Simulation summary

- monoclinic BiGaAl2S6 in C2/c, #15, temperature: 300 K: r2SCAN+rVV10 κ_lat 1.2 W m-1 K-1, isotopically pure κph 1.2 W m-1 K-1, κL at 100 nm grain size 1.0 W m-1 K-1, lattice thermal diffusivity 0.83 mm²/s, constant-volume volumetric heat capacity ρc_v 1.49 MJ/(m³ K), Cv-weighted anharmonic phonon linewidth as % of frequency 2.5
- HfFeIrGa in F-43m, at 300 K: r2SCAN κ_lat 12 W m-1 K-1, isotopically pure κph 12 W m-1 K-1, κL at 100 nm grain size 7.8 W m-1 K-1, lattice thermal diffusivity 4.3 mm²/s, constant-volume volumetric heat capacity ρc_v 2.67 MJ/(m³ K), Cv-weighted anharmonic phonon linewidth as % of frequency 0.49
- orthorhombic LaMg2NbN4 in Pmn21, #31, temperature: 600 K: r2SCAN κ_lat 4.2 W m-1 K-1, isotopically pure κph 4.2 W m-1 K-1, κL at 100 nm grain size 2.8 W m-1 K-1, lattice thermal diffusivity 1.6 mm²/s, constant-volume volumetric heat capacity ρc_v 2.55 MJ/(m³ K), Cv-weighted anharmonic phonon linewidth as % of frequency 2.7
- CuAuGa2O4 in P-6m2, at 600 K: r2SCAN κ_lat 8.7 W m-1 K-1, isotopically pure κph 8.7 W m-1 K-1, κL at 100 nm grain size 5.7 W m-1 K-1, lattice thermal diffusivity 2.6 mm²/s, constant-volume volumetric heat capacity ρc_v 3.37 MJ/(m³ K), Cv-weighted anharmonic phonon linewidth as % of frequency 4.3
- monoclinic BiSe2 in C2/m, #12, temperature: 600 K: r2SCAN+rVV10 phononic part of the thermal conductivity for heat flow along the crystallographic a axis 0.61 W m-1 K-1, lattice contribution to the b-axis thermal conductivity 1.5 W m-1 K-1, κ_lat (c axis) 0.66 W m-1 K-1
- 2H-CuGaO2, temperature: 600 K: r2SCAN phononic part of the thermal conductivity for heat flow along the crystallographic a axis 10 W m-1 K-1, lattice contribution to the b-axis thermal conductivity 10 W m-1 K-1, κ_lat (c axis) 19 W m-1 K-1
- rhombohedral CrVO3 in R3c, #161, temperature: 600 K: r2SCAN+U κ_lat 13 W m-1 K-1, isotopically pure κph 13 W m-1 K-1, κL at 100 nm grain size 8.9 W m-1 K-1, lattice thermal diffusivity 3.3 mm²/s, constant-volume volumetric heat capacity ρc_v 3.83 MJ/(m³ K), Cv-weighted anharmonic phonon linewidth as % of frequency 1.7
- CuGeO3 in C2/m, at 600 K: r2SCAN+rVV10 κ_lat 6.0 W m-1 K-1, isotopically pure κph 6.0 W m-1 K-1, κL at 100 nm grain size 4.7 W m-1 K-1, lattice thermal diffusivity 1.8 mm²/s, constant-volume volumetric heat capacity ρc_v 3.37 MJ/(m³ K), Cv-weighted anharmonic phonon linewidth as % of frequency 3.0